Crystal; Symmetry; Case; Theory; E(3+/+) - E_VBM [eV]; E(+/0) - E_VBM [eV]; E(0/-) - E_VBM [eV]; E(-/2-) - E_VBM [eV]; E(2-/3-) - E_VBM [eV]
HfZrO4; Pc; Ta on Hf's site next to a vacancy of O, an ordered alloy; PBE0; 3.94; 4.91; 5.22; 5.26; 5.42